First-principles data

tetragonal Mn₂Au(001)/anti-bixbyite Mg₃P₂(110)
functional: r²SCAN+rVV10 with HSE06 band edges
remark: this method failed a lab check: a barrier's change between two metals on one substrate
electron injection barrier: 0.14 eV
hole injection barrier: 2.09 eV

Rh₂Sb/AlN(101̄0)
functional: r²SCAN with HSE06 band edges
remark: this method failed its lab check
electron injection barrier: 3.07 eV
hole injection barrier: 2.54 eV

MAX-phase Ti₂GaN(0001)/cubic ZnSe(111)A
functional: r²SCAN+rVV10 with HSE06 band edges
remark: this method failed a lab check: a barrier's change between two metals on one substrate
electron injection barrier: 0.17 eV
hole injection barrier: 2.17 eV

Sc_Ni at the NiSi(101)/Si(111) interface, 1.95×10¹⁴ per cm²
functional: HSE06
remark: another sort of site lies lower; a lone dopant may differ; an idealized interface; the same calculation in r2SCAN failed its lab check
n-type Schottky barrier height: 0.39 eV
Schottky barrier height to p-type material, φBp: 0.77 eV